DFT results

PBE0-D3(BJ) on r²SCAN+rVV10 geometries predicts that the reaction Si-O + HF → Si-F + H-O of one molecule with one Si-O bond in glassy Zn2SiO4 (for a representative 1.63 Å bond between the Si under attack (bound to 4 O) and the leaving-group O (bound to 1 Si and 2 Zn, at 122° and 129° to the bond)) (remark: a learned potential made the glass) has a calculated gap of the cell at Γ (before the molecule comes) of 4.85 eV and a calculated gap of the cell at Γ (in the product) of 4.99 eV.